formula; symmetry; case; theory; remark; result
Sr2CuO2ClI; I4mm; (100) surface, 9.9 Å film; BEEF-vdW; -; electronic DOS in a window of about ±0.2 eV centered on the Fermi energy 0.365 states/eV per atom
ScAuAgGa; -; (110) film, about 9 Å thick, with Li for the outermost Ag; DFT-PBEsol; doubtful: the average over energy may be far from the value at the Fermi level itself, and can even change the other way; electronic DOS in a window of about ±0.2 eV centered on the Fermi energy 0.505 states/eV per atom
CaZn; No. 221; -; DFT-PBEsol; -; "electronic DOS in a window of about ±0.2 eV centered on the Fermi energy 0.662 states/eV per atom; mean magnitude of the group velocity on the Fermi surface 6.184 10⁵ m/s"
RhPt₂Zn; No. 166; -; HISS; -; "electronic DOS in a window of about ±0.2 eV centered on the Fermi energy 0.361 states/eV per atom; spin polarisation in the vicinity of the Fermi level -32.36 %; maximum atom-resolved spin moment 1.370 Bohr magnetons"
GdTe₃; No. 63; -; r²SCAN+D3(BJ); -; "electronic DOS in a window of about ±0.2 eV centered on the Fermi energy 0.217 states/eV per atom; spin polarisation in the vicinity of the Fermi level 2.68 %; maximum atom-resolved spin moment 6.790 Bohr magnetons"
K₂N₂Cl; -; (010)-cut slab, about 8 Å thick (on the ordered crystal's own axes); DFT (r2SCAN); -; electronic DOS in a window of about ±0.2 eV centered on the Fermi energy 0.619 states/eV per atom
K₂IrCl₂Br₄ (001); No. 12; 11.7 Å film; DFT-PBEsol; -; "electronic DOS in a window of about ±0.2 eV centered on the Fermi energy 0.748 states/eV per atom; spin polarisation in the vicinity of the Fermi level -53.35 %; maximum atom-resolved spin moment 0.503 Bohr magnetons"
Fe2Pt2Ni5; C2/m; -; vdW-DF-cx; -; "electronic DOS in a window of about ±0.2 eV centered on the Fermi energy 1.140 states/eV per atom; spin polarisation in the vicinity of the Fermi level -68.76 %; maximum atom-resolved spin moment 2.833 Bohr magnetons"
Nb₂W₄Mo₃; No. 164; -; WC; -; electronic DOS in a window of about ±0.2 eV centered on the Fermi energy 0.499 states/eV per atom
Ag4Zn5Al; P4/mmm; (110) surface, 7.9 Å film; DFT-PBEsol; -; electronic DOS in a window of about ±0.2 eV centered on the Fermi energy 0.344 states/eV per atom
UCu₂P₂ (112̄0); No. 164; 5.8 Å film; DFT (r2SCAN); doubtful: the cell isn't fully relaxed; "electronic DOS in a window of about ±0.2 eV centered on the Fermi energy 0.464 states/eV per atom; spin polarisation in the vicinity of the Fermi level 64.00 %; maximum atom-resolved spin moment 2.293 Bohr magnetons"
Zr₂ZnC (001); No. 63; 4.5 Å film; BEEF-vdW; -; electronic DOS in a window of about ±0.2 eV centered on the Fermi energy 0.766 states/eV per atom
CuIn₄; No. 125; -; DFT-PBEsol; -; electronic DOS in a window of about ±0.2 eV centered on the Fermi energy 0.410 states/eV per atom
Cs₂NbCl₄I₂; No. 139; -; DFT (r2SCAN); -; electronic DOS in a window of about ±0.2 eV centered on the Fermi energy 1.103 states/eV per atom
Ir₂MnTe₆; -; (010)-cut slab, about 8 Å thick (on the ordered crystal's own axes), with Ru for the outermost Ir; DFT-PBEsol; -; "electronic DOS in a window of about ±0.2 eV centered on the Fermi energy 0.566 states/eV per atom; spin polarisation in the vicinity of the Fermi level -4.67 %; maximum atom-resolved spin moment 3.127 Bohr magnetons"
SrNiGa₃; No. 107; -; hybrid DFT (HSE06); -; electronic DOS in a window of about ±0.2 eV centered on the Fermi energy 0.387 states/eV per atom